compound & system & theory & remark & result \\
\hline
non-crystalline InGaZnO$_{4}$ & O atom (bonded to 1 In, 1 Ga and 1 Zn; 2.63 Å from the defect) at interstitial H (charge -1; as H on metal; nearest metals Ga at 1.8 Å, In at 2.0 Å, Zn at 2.3 Å, Ga at 2.9 Å and In at 3.2 Å) & HSE06 on r²SCAN geometries & such values missed their lab check; a learned potential made the glass; usually not the lowest form at this charge; includes a lasting rearrangement of the glass & oxygen-17 quadrupolar coupling C_Q 5.52 MHz \\
amorphous In-Ga-Zn oxide (In:Ga:Zn = 4:1:1) & O atom (bonded to 3 In at 2.05 to 2.16 Å), defect-free, quenched sample 2 & r2SCAN meta-GGA & such values missed their lab check; a learned potential made the glass; the sign means little, as η is near 1 & oxygen-17 quadrupolar coupling C_Q -4.29 MHz; asymmetry η$_{Q}$ of the quadrupole coupling tensor 0.96 \\
amorphous In-Ga-Zn oxide (In:Ga:Zn = 2:2:1) & O atom (bonded to 1 In, 2 Ga and 1 Zn; 3.64 Å from the defect) at interstitial H (charge -1; as a hydroxyl; nearest metals Ga at 2.3 Å, In at 2.7 Å, Ga at 2.9 Å, In at 2.9 Å and Ga at 2.9 Å) & r2SCAN meta-GGA & such values missed their lab check; a learned potential made the glass; metals trap two of the electrons, and in HSE06 such forms are almost never as stable as charge +1 & oxygen-17 quadrupolar coupling C_Q 3.61 MHz; asymmetry η$_{Q}$ of the quadrupole coupling tensor 0.41 \\
amorphous In-Ga-Zn-O (In:Ga:Zn = 10:1:1) & O atom (bonded to 4 In; 3.23 Å from the defect) at interstitial H (charge -1; as H on metal; nearest metals In at 1.9 Å, In at 2.2 Å, In at 2.5 Å, In at 3.4 Å and In at 3.6 Å) & HSE06 on r²SCAN geometries & such values missed their lab check; a learned potential made the glass; usually not the lowest form at this charge; includes a lasting rearrangement of the glass & oxygen-17 quadrupolar coupling C_Q 1.99 MHz \\
In-Zn-O in the amorphous phase (In:Zn at. ratio 2:1) & O atom (bonded to 3 In at 2.01 to 2.14 Å), quenched, defect-free, sample ID 2 & HSE06 on r²SCAN geometries & such values missed their lab check; a learned potential made the glass & oxygen-17 quadrupolar coupling C_Q 5.64 MHz \\
amorphous In-Ga-Zn oxide (In:Ga:Zn = 3:1:1) & O atom (bonded to 3 In; 2.94 Å from the defect) at an O vacancy (charge +2; the missing O was bonded to 3 In; nearest metals In at 2.2 Å, In at 2.2 Å, In at 2.7 Å, In at 3.4 Å and In at 3.6 Å) & LAK on r²SCAN geometries & such values missed their lab check; a learned potential made the glass; includes a lasting rearrangement of the glass & oxygen-17 quadrupolar coupling C_Q 3.27 MHz \\
non-crystalline Ga$_{2}$O$_{3}$ & O atom (bonded to 3 Ga at 1.83 to 2.01 Å), quenched, defect-free, sample ID 3 & LAK on r²SCAN geometries & such values missed their lab check; a learned potential made the glass & oxygen-17 quadrupolar coupling C_Q 5.54 MHz \\
Ga-Zn-O in the amorphous phase (Ga:Zn at. ratio 2:1) & O atom (bonded to 3 Ga at 1.86 to 1.90 Å), quenched, defect-free, sample ID 1 & r²SCAN with semicore states & such values missed their lab check; a learned potential made the glass & oxygen-17 quadrupolar coupling C_Q 4.96 MHz \\
amorphous In-Ga-Zn-O (In:Ga:Zn = 2:1:1) & O atom (bonded to 3 Ga at 1.86 to 1.97 Å), quenched, defect-free, sample ID 7 & HSE06 on r²SCAN geometries & such values missed their lab check; a learned potential made the glass & oxygen-17 quadrupolar coupling C_Q 6.10 MHz \\
In-Zn-O in the amorphous phase (In:Zn at. ratio 1:1) & O atom (bonded to 2 In and 2 Zn at 1.89 to 2.21 Å), quenched, defect-free, sample ID 2 & r2SCAN meta-GGA & such values missed their lab check; a learned potential made the glass & oxygen-17 quadrupolar coupling C_Q -2.10 MHz; asymmetry η$_{Q}$ of the quadrupole coupling tensor 0.82 \\
amorphous In-Ga-Zn-O (In:Ga:Zn = 5:1:3) & O atom (bonded to 3 In and 1 Zn; 3.73 Å from the defect) at interstitial H (charge -1; as a hydroxyl; nearest metals Zn at 2.6 Å, In at 2.6 Å, Zn at 3.0 Å, In at 3.0 Å and In at 3.2 Å) & HSE06 on r²SCAN geometries & such values missed their lab check; a learned potential made the glass; it may ionize in a larger cell; metals trap two of the electrons, and in HSE06 such forms are almost never as stable as charge +1; includes a lasting rearrangement of the glass & oxygen-17 quadrupolar coupling C_Q 3.13 MHz \\
Ga-Zn-O in the amorphous phase (Ga:Zn at. ratio 5:1) & O atom (bonded to 2 Ga and 1 Zn; 3.19 Å from the defect) at interstitial H (charge -1; as a hydroxyl; nearest metals Ga at 2.3 Å, Zn at 2.4 Å, Ga at 2.5 Å, Ga at 2.6 Å and Ga at 2.7 Å) & LAK on r²SCAN geometries & such values missed their lab check; a learned potential made the glass; metals trap two of the electrons, and in HSE06 such forms are almost never as stable as charge +1; includes a lasting rearrangement of the glass & oxygen-17 quadrupolar coupling C_Q 3.99 MHz \\
amorphous In-Ga-Zn-O (In:Ga:Zn = 3:1:2) & O atom (bonded to 1 In and 2 Zn at 1.89 to 2.04 Å), quenched, defect-free, sample ID 1 & r2SCAN meta-GGA & such values missed their lab check; a learned potential made the glass & oxygen-17 quadrupolar coupling C_Q 4.22 MHz; asymmetry η$_{Q}$ of the quadrupole coupling tensor 0.89 \\
amorphous In-Ga-Zn-O (In:Ga:Zn = 5:1:6) & O atom (bonded to 3 In and 1 Zn; 3.32 Å from the defect) at interstitial H (charge -1; as H on metal; nearest metals In at 1.9 Å, Zn at 1.9 Å, Zn at 2.4 Å, In at 2.5 Å and Ga at 3.2 Å) & HSE06 on r²SCAN geometries & such values missed their lab check; a learned potential made the glass; usually not the lowest form at this charge & oxygen-17 quadrupolar coupling C_Q 1.70 MHz \\
In-Ga-O in the amorphous phase (In:Ga at. ratio 3:1) & O atom (bonded to 4 In; to 3 In without the defect; 3.30 Å from the defect) at interstitial H (charge +1; as a hydroxyl; nearest metals In at 2.7 Å, In at 2.8 Å, In at 2.8 Å, Ga at 3.0 Å and In at 3.2 Å) & r2SCAN meta-GGA & such values missed their lab check; a learned potential made the glass; includes a lasting rearrangement of the glass & oxygen-17 quadrupolar coupling C_Q 2.64 MHz; asymmetry η$_{Q}$ of the quadrupole coupling tensor 0.88 \\
amorphous In-Ga-Zn oxide (In:Ga:Zn = 1:3:6) & O atom (bonded to 1 Ga and 2 Zn at 1.83 to 1.92 Å), defect-free, quenched sample 1 & LAK on r²SCAN geometries & such values missed their lab check; a learned potential made the glass & oxygen-17 quadrupolar coupling C_Q 4.09 MHz \\
amorphous In-Ga-Zn-O (In:Ga:Zn = 1:2:1) & O atom (bonded to 1 In and 2 Ga; 2.18 Å from the defect) at interstitial H (charge +1; as a hydroxyl; nearest metals Ga at 2.4 Å, Ga at 2.4 Å, Zn at 2.4 Å, Ga at 2.7 Å and Zn at 2.9 Å) & HSE06 on r²SCAN geometries & such values missed their lab check; a learned potential made the glass & oxygen-17 quadrupolar coupling C_Q 4.60 MHz \\
amorphous In-Ga-Zn oxide (In:Ga:Zn = 4:2:3) & O atom (bonded to 2 In and 1 Ga; 3.27 Å from the defect) at interstitial H (charge -1; as H on metal; nearest metals Ga at 1.6 Å, Zn at 2.0 Å, In at 2.7 Å, Zn at 3.0 Å and Zn at 3.3 Å) & r2SCAN meta-GGA & such values missed their lab check; a learned potential made the glass; usually not the lowest form at this charge & oxygen-17 quadrupolar coupling C_Q 5.31 MHz; asymmetry η$_{Q}$ of the quadrupole coupling tensor 0.26 \\
amorphous In-Zn oxide (In:Zn = 1:3) & O atom (bonded to 1 In and 3 Zn at 1.94 to 2.40 Å), defect-free, quenched sample 2 & r2SCAN meta-GGA & such values missed their lab check; a learned potential made the glass; the sign means little, as η is near 1 & oxygen-17 quadrupolar coupling C_Q 1.26 MHz; asymmetry η$_{Q}$ of the quadrupole coupling tensor 0.99 \\
Ga-Zn-O in the amorphous phase (Ga:Zn at. ratio 1:2) & O atom (bonded to 1 Ga and 3 Zn; 3.45 Å from the defect) at interstitial H (charge -1; as a hydroxyl; nearest metals Zn at 2.5 Å, Zn at 2.7 Å, Zn at 2.8 Å, Ga at 2.9 Å and Ga at 3.0 Å) & LAK on r²SCAN geometries & such values missed their lab check; a learned potential made the glass; it may ionize in a larger cell; metals trap two of the electrons, and in HSE06 such forms are almost never as stable as charge +1 & oxygen-17 quadrupolar coupling C_Q -2.29 MHz \\
amorphous In-Ga oxide (In:Ga = 1:1) & O atom (bonded to 4 In; 3.21 Å from the defect) at interstitial H (charge -1; as H on metal; nearest metals Ga at 1.7 Å, Ga at 2.2 Å, In at 2.3 Å, In at 2.9 Å and Ga at 3.1 Å) & r2SCAN meta-GGA & such values missed their lab check; a learned potential made the glass; usually not the lowest form at this charge; includes a lasting rearrangement of the glass & oxygen-17 quadrupolar coupling C_Q 1.39 MHz; asymmetry η$_{Q}$ of the quadrupole coupling tensor 0.66 \\
Ga-Zn-O in the amorphous phase (Ga:Zn at. ratio 1:5) & O atom (bonded to 4 Zn; 2.70 Å from the defect) at an O vacancy holding two H (charge 0; as two H on metals; the missing O was bonded to 4 Zn; nearest metals Zn at 1.7 Å, Zn at 1.8 Å, Zn at 2.8 Å, Zn at 2.9 Å and Zn at 3.7 Å) & HSE06 on r²SCAN geometries & such values missed their lab check; a learned potential made the glass & oxygen-17 quadrupolar coupling C_Q 1.48 MHz \\
amorphous In-Ga-Zn-O (In:Ga:Zn = 1:3:2) & O atom (bonded to 1 In and 2 Ga at 1.84 to 2.21 Å), quenched, defect-free, sample ID 4 & r2SCAN meta-GGA & such values missed their lab check; a learned potential made the glass & oxygen-17 quadrupolar coupling C_Q 5.37 MHz; asymmetry η$_{Q}$ of the quadrupole coupling tensor 0.52 \\
amorphous In-Ga-Zn oxide (In:Ga:Zn = 1:1:2) & O atom (bonded to 3 In; 3.39 Å from the defect) at an O vacancy holding one H (charge -1; as H on metal; the missing O was bonded to 1 In, 1 Ga and 2 Zn; nearest metals Zn at 1.9 Å, Zn at 1.9 Å, In at 2.5 Å, Ga at 2.9 Å and In at 3.4 Å) & r2SCAN meta-GGA & such values missed their lab check; a learned potential made the glass; it may ionize in a larger cell; metals trap two of the electrons, and in HSE06 such forms are almost never as stable as charge +1; includes a lasting rearrangement of the glass & oxygen-17 quadrupolar coupling C_Q 3.83 MHz; asymmetry η$_{Q}$ of the quadrupole coupling tensor 0.59 \\